DFT results

crystal  space group  case  theory  result
intermetallic Ti₁₇CuAg₉  I4mm  -  DFT-r2SCAN  density of states N(E) averaged over approximately EF ± 0.4 eV 0.727 states/eV per atom
In₇GaTe₄Se₄  Pm  S atom occupying a Se lattice site (site 2 of 4), S doping level: 25%  DFT (LDA)  computed E_LUMO − E_HOMO 0.185 eV
intermetallic Hf₂Ga₂Al  Fdd2  neutral Al-on-Hf antisite defect, supercell size: 30 atoms, reference: pure elements  r2SCAN+rVV10  formation enthalpy 2.39 eV
TaV₂ Laves phase  Fd-3m  Sc atom occupying a Ta lattice site, Sc doping level: 25%  OFR2  density of states N(E) averaged over approximately EF ± 0.4 eV 1.585 states/eV per atom